r²SCAN ΔSCF predicts that C on O's site next to a vacancy of O in monoclinic HfO2 (P21/c) (charge 0, on the O site with 3 Hf at 2.04 to 2.14 Å and the O site with 4 Hf at 2.14 to 2.25 Å, atom: Hf with 5 O at 2.05 to 2.30 Å and 1 C at 2.08 Å, 2.1 Å from the defect) (remark: such values missed their lab check, which had only other elements; the frozen core may make Hf's shifts 10 to 20% too large) has a Hf 4f core-level shift relative to the perfect crystal of -1.05 eV, a Hf 4f initial-state CLS vs. defect-free bulk of -0.75 eV and a final-state contribution to the Hf 4f core-level shift relative to the perfect crystal of -0.30 eV. HSE06 ΔSCF gives a Hf atom (bonded to 6 O at 2.00 to 2.18 Å; 2.5 Å from the defect's centre; 1.6 Å into the monoclinic HfO2 from the interface) at an O vacancy (charge 0; 0.2 Å into the monoclinic HfO2 from the interface) in a stack of m-phase HfO₂(001) on an amorphous SiO₂ layer (remark: atoms' shifts narrowly missed their lab check; one small model of the interface; the frozen core made Hf's shifts 21% too large in test molecules) a Hf 4f core-level shift (CLS) referenced to the same atom in the defect-free cell of -0.35 eV.